- PbCd₄S₅ in #12: DFT (r2SCAN) ΔEf -0.73 eV per atom
- SnSe, sheet: DFT (PBEsol) ΔEf -0.35 eV per atom
- CdPbSi in P63/mmc: PET-MAD-S 1.6 (machine-learned potential) ΔEf 0.47 eV per atom
- BaFe₂TiO₆ in #167: PBE+U ΔEf -2.57 eV per atom
- Pb₂SiC in #8: MACE-MPA-0 (machine-learned potential) ΔEf 0.62 eV per atom
- Pb₂LaTaO₆ in #38: SevenNet-0 (machine-learned potential) ΔEf -2.30 eV per atom
- Ba₂EuSm₄O₉ in #146: PBE+U ΔEf -3.49 eV per atom
- ReMoO6 in P4/nmm: WC (remark: doubtful: it includes the strain energy of another functional's geometry) ΔEf -1.84 eV per atom
- LaZnTl in #194: DFT (PBE) ΔEf -0.30 eV per atom
- PtNiSi2 in Pmn21: TPSS (remark: doubtful: it includes the strain energy of another functional's geometry) ΔEf -0.56 eV per atom
- AlTiCN in #123: DFT (PBEsol) (remark: doubtful: it includes the strain energy of another functional's geometry) ΔEf -0.97 eV per atom
- GaAlPSb in #25: DFT (PBE) ΔEf -0.27 eV per atom
- Ni₄InGaAl₂ in #47: DFT (PBE) (remark: doubtful: it includes the strain energy of another functional's geometry) ΔEf -0.41 eV per atom
- Ba₂ZrHfO₆ in #123, started as P4/mmm: vdW-DF-cx (remark: doubtful: it includes the strain energy of another functional's geometry) ΔEf -3.73 eV per atom
- RbNiMo₂O₈ in #164: PBE+U ΔEf -1.86 eV per atom
- CdCoF₄ in #88: PBE+U ΔEf -2.40 eV per atom
- MoZrTiN₃ in #156: DFT (PBEsol) ΔEf -1.38 eV per atom
- TaWCr₂N₂ in #99: DFT (PBE) (remark: doubtful) ΔEf -0.46 eV per atom
- B3N2P in Amm2: r2SCAN+D3(BJ) (remark: doubtful) ΔEf -0.33 eV per atom
- Sn₂SiGeS₄Se₄ in #5: PET-OMAD-S (machine-learned potential) ΔEf -0.36 eV per atom
- B1 tin carbide: DFT (LDA) ΔEf 1.28 eV per atom
- LuBi₂N₃ in #71: MACE-MPA-0 (machine-learned potential) ΔEf -0.13 eV per atom
- YGaN₂ in #156: DFT (PBEsol) ΔEf -0.90 eV per atom
- YSc3Al2N6 in Pmm2: PET-MAD-S 1.6+D3(BJ) (machine-learned potential) ΔEf -1.85 eV per atom